Calculations on orthorhombic AlAs3GaIn2P in Pmm2 with r2SCAN+D3(BJ) (remark: doubtful: it includes the strain energy of another functional's geometry) yield an enthalpy of formation of -0.43 eV/atom.

Calculations on trigonal Al7GaP8 in P3m1 with PET-OMAD-S (machine-learned potential) yield an enthalpy of formation of -0.54 eV/atom.

Calculations on monoclinic Bi6LaLu2Y3 in C2/m with r2SCAN yield an enthalpy of formation of -1.09 eV/atom.

Calculations on tetragonal AlAsO4 in I41/amd with r2SCAN+D4 (remark: doubtful: it includes the strain energy of another functional's geometry) yield an enthalpy of formation of -2.01 eV/atom. Experiment gives AlAsO4 (P3121) a formation enthalpy of -1431.1 kJ/mol (298.15 K).

With RPA@PBEsol, we obtain for orthorhombic CrFe5Pd4 in Cmmm (remark: doubtful: it includes the strain energy of another functional's geometry) an enthalpy of formation of -0.01 eV/atom.

Calculations on monoclinic Ca2GaLi3 in Cm with BEEF-vdW yield an enthalpy of formation of -0.15 eV/atom.

With HSE06, we obtain for TaCu in Pnma (remark: doubtful: it includes the strain energy of another functional's geometry) an enthalpy of formation of 0.24 eV/atom.

Calculations on orthorhombic GaTe3Y in Cmc21 with BEEF-vdW yield an enthalpy of formation of -0.86 eV/atom.